Q: What does HSE06 (relaxed in HSE06) give for amorphous indium zinc oxide (1:5 In:Zn) with one O replaced by Cl (mean over sites) (remark: a learned potential made the glass; not checked against measurements; the sites that gave a value needn't be typical)?
A: The incorporation energy of ½Cl2 into the O vacancy (initial charge 0, final charge +1, Fermi energy at the CBM, negative if exothermic) is -2.24 eV and the incorporation energy of ½Cl2 into the O vacancy (initial charge +2, final charge +1, Fermi energy at the CBM, negative if exothermic) is -2.07 eV.

Task: estimate the HSE result for Cl_O in amorphous In-Ga-Zn-O (In:Ga:Zn = 1:1:2) (at an O site originally bonded to Zn at 1.94 Å, Zn at 2.00 Å, In at 2.12 Å, Ga at 2.14 Å) (remark: a learned potential made the glass; not checked against measurements; one site in one model; includes a lasting rearrangement of the glass).
Answer: incorporation energy of ½Cl2 into the O vacancy (initial charge 0, final charge +1, Fermi energy at the CBM, negative if exothermic) -1.91 eV and incorporation energy of ½Cl2 into the O vacancy (initial charge +2, final charge +1, Fermi energy at the CBM, negative if exothermic) -3.08 eV

Q: What does HSE give for Cl on O's site in amorphous In-Ga-Zn oxide (In:Ga:Zn = 2:1:1) (at an O site originally bonded to Ga at 1.83 Å, Ga at 1.84 Å, Zn at 2.03 Å) (remark: a learned potential made the glass; not checked against measurements; one site in one model)?
A: The incorporation energy of ½Cl2 into the O vacancy (initial charge 0, final charge +1, Fermi energy at the CBM, negative if exothermic) is -1.62 eV and the incorporation energy of ½Cl2 into the O vacancy (initial charge +2, final charge +1, Fermi energy at the CBM, negative if exothermic) is -0.83 eV.

Task: estimate the HISS result for Cl on O's site in amorphous In-Zn oxide (In:Zn = 2:1) (at an O site originally bonded to Zn at 1.87 Å, In at 2.04 Å, Zn at 2.05 Å) (remark: a learned potential made the glass; not checked against measurements; one site in one model; includes a lasting rearrangement of the glass).
Answer: incorporation energy of ½Cl2 into the O vacancy (initial charge 0, final charge +1, Fermi energy at the CBM, negative if exothermic) -2.23 eV and incorporation energy of ½Cl2 into the O vacancy (initial charge +2, final charge +1, Fermi energy at the CBM, negative if exothermic) -3.89 eV